Simulation summary

AlB2-type NbB2 (space group P6/mmm), (10-11) surface, 16.6 Å film
functional: DFT (LDA)
vacuum work function: 4.7 eV
experiment: NbB2 (P6/mmm): work function = 3.65 eV (probably effective work function, thermionic emission)

Co-Fe compound CoFe (space group Cmmm), (100) face, 5.6-Å-thick slab
functional: DFT-PBE
vacuum work function: 3.4 eV

niobium tungsten silicide (NbWSi4) (space group C2/m), (100) face, 8.0-Å-thick slab
functional: DFT-PBE
vacuum work function: 4.3 eV

hafnium vanadium oxide (HfVO4) (space group P2_1/c), (001) face, 10.2-Å-thick slab
functional: DFT-PBEsol
vacuum work function: 4.2 eV